Computed values

According to RPBE on r2SCAN+rVV10 geometries, one Ru atom on substrate-free monolayer 1H-MoTe2 with an isolated O_Te point defect in the top Te sublayer (remark: the same calculation in r2SCAN+rVV10 missed its lab check) has a lowest-energy-site energy with respect to an adatom on the pristine monolayer of -1.34 eV.